Q: What does DFT-r2SCAN give for LuPt₂Si₂ (P4/nmm)?
A: The Lu RMS displacement per axis at 0 K is 0.035 angstrom, the Pt RMS displacement per axis at 0 K is 0.032 angstrom and the Si RMS displacement per axis at 0 K is 0.047 angstrom.

Task: estimate the r2SCAN+rVV10 result for Sr₂Bi₂O₂Te₃ (C2/m).
Answer: constant-volume specific heat capacity at 298 K 0.208 J/(g K)

Q: What does r2SCAN+rVV10 give for ScOCl (Pmmn) (at 300 K)?
A: The phonon thermal conductivity in the a direction inside one 100 nm grain is 10 W/m-K, the lattice contribution to the thermal conductivity along b within one grain of size 100 nm is 8.0 W/m-K and the c-axis κph within one 100 nm crystallite is 0.63 W/m-K.

Q: What does r2SCAN and r2SCAN+rVV10 give for GaSiAsSe (P3m1)?
A: The static εr is 9.5.

Task: estimate the r2SCAN+U result for LaCrSbO₆ (Cc).
Answer: La RMS displacement per axis at 0 K 0.036 angstrom, Cr RMS displacement per axis at 0 K 0.037 angstrom, Sb RMS displacement per axis at 0 K 0.031 angstrom and O RMS displacement per axis at 0 K 0.057 angstrom

Q: What does r2SCAN+U give for BiFePtO₆ (P3̄1c) (300 K)?
A: The wavenumber below which modes carry 50% of the heat in a polycrystal with 100 nm grains is 80 cm^-1 and the wavenumber below which modes carry 90% of the heat in a polycrystal with 100 nm grains is 159 cm^-1.

Task: estimate the DFT-r2SCAN result for KYP₄O₁₂ (potassium yttrium polyphosphate) (P2₁) (remark: signs depend on the cell's orientation).
Answer: clamped-ion electro-optic coefficient r43 -0.15 pm/V, clamped-ion electro-optic coefficient r32 -0.15 pm/V, clamped-ion electro-optic coefficient r22 0.17 pm/V, clamped-ion electro-optic coefficient r41 0.06 pm/V, clamped-ion electro-optic coefficient r12 -0.06 pm/V and clamped-ion electro-optic coefficient r52 0.06 pm/V

Q: What does DFT-r2SCAN give for CdGa₄As₄Se (R3m)?
A: The dimensionless Fröhlich coupling strength for electrons is 0.082, the binding energy of the electron polaron is 2.5 meV, the m*_pol (electron) is 0.051 m_0, the hole Fröhlich parameter αh is 0.225, the polaronic binding energy of a hole is 6.9 meV and the effective LO phonon energy ħω_LO is 30 meV.

Task: estimate the DFT-r2SCAN result for Gd₂SiO₄Te (Pbcm) (300 K).
Answer: phonon thermal conductivity in the a direction inside one 100 nm grain 1.9 W/m-K, lattice contribution to the thermal conductivity along b within one grain of size 100 nm 2.6 W/m-K and c-axis κph within one 100 nm crystallite 1.6 W/m-K

Task: estimate the r2SCAN+rVV10 and r2SCAN result for Mo₂SeS₃ (P6̄m2) (remark: signs depend on the cell's orientation).
Answer: piezo constant e22 0.00 C/m2

Q: What does r2SCAN+rVV10 give for C₈H₁₀N₄NiO₆S₂ (P1̄)?
A: The Ni RMS displacement per axis at 0 K is 0.048 angstrom, the C RMS displacement per axis at 0 K is 0.058 angstrom, the O RMS displacement per axis at 0 K is 0.069 angstrom, the N RMS displacement per axis at 0 K is 0.062 angstrom, the H RMS displacement per axis at 0 K is 0.131 angstrom and the S RMS displacement per axis at 0 K is 0.057 angstrom.

Q: What does HSE06 with spin–orbit coupling give for valence-band holes in TiAsTe (Immm)?
A: The 900 K Seebeck coefficient when doped to 1e+18 carriers per cubic centimeter is 4 μV K⁻¹, the 900 K Seebeck coefficient when doped to 1e+19 carriers per cubic centimeter is 5 μV K⁻¹, the 900 K Seebeck coefficient when doped to 1e+20 carriers per cubic centimeter is 14 μV K⁻¹ and the 900 K Seebeck coefficient when doped to 1e+21 carriers per cubic centimeter is 56 μV K⁻¹.